Crystal	Space group	System	Theory	Result
Ti2Al(10-10) surface	#194	15.6 Å film	r²SCAN+rVV10	density of states within about 0.2 eV of the Fermi energy 1.281 states/eV per atom
CoNi2Au3Sn6(100) surface	#12	19.0 Å film	HSE03	computed energy band gap 0.00 eV